{"compound": "Zn_Sn paired with an adjacent V_S in unsupported monolayer 1T-SnS2", "method": "r²SCAN+rVV10", "remark": "not checked against measurements", "association energy (positive if bound) for neutral defects [eV]": 2.30}